DFT results

formula & space group & method & net spin moment [Bohr magnetons per atom] \\
\hline
triclinic BaBr$_3$ & P-1 & r2SCAN+rVV10 & 0.00 \\
cubic Nb$_{12}$Ge$_3$Sb & Fm-3 & DFT-r2SCAN & 0.00 \\
rhombohedral Li$_2$OsSi & R-3m & DFT-r2SCAN & 0.00 \\
Tl2Nb3S6 & R32 & r2SCAN+rVV10 & 0.00 \\
AgCd2IO6 & R3 & DFT-r2SCAN & 0.00 \\
Na3BiTe4 & I-43m & r2SCAN+rVV10 & 0.00 \\
cubic Li$_3$Ir & Fm-3m & DFT-r2SCAN & 0.00 \\
Tl2GeF6 & Fm-3m & r2SCAN+rVV10 & 0.00 \\
trigonal KY$_2$CuO$_4$ & P-3m1 & DFT-r2SCAN & 0.00 \\
trigonal ZrNb$_2$ & P-3m1 & DFT-r2SCAN & 0.00 \\
hexagonal ZnC$_2$ & P-6m2 & r2SCAN+rVV10 & 0.00 \\
orthorhombic Co$_8$Al$_3$B$_6$ & Cmmm & DFT-r2SCAN & 0.00 \\